Calculated properties

- Ca-Bi compound CaBi2 (Cmcm), (0 0 1) surface, film thickness 11.3 Å: r2SCAN mean density of states in a window of roughly ±0.2 eV centred on E_F 0.606 states/eV per atom
- Sn4Ge3 (tin germanide) (C2/m), (0 0 1) surface, film thickness 18.4 Å: r2SCAN mean density of states in a window of roughly ±0.2 eV centred on E_F 0.432 states/eV per atom